Computed values

| Crystal | Symmetry | Functional | Smallest principal value of ħω_p [eV] | Middle principal plasma frequency normalised by the highest | Flat-surface solar absorptance [%] | Daylight transmittance at a film thickness of 200 nm [%] | Plasmonic FOM (−Re ε/Im ε) at 555 nm | Reflectance at 555 nm [%] |
|---|---|---|---|---|---|---|---|---|
| rhombohedral CaTaN2 (calcium tantalum nitride) | R-3m, no. 166 | DFT-r2SCAN | 3.94 | 1 | 50 | 1 | 0.00 | 26 |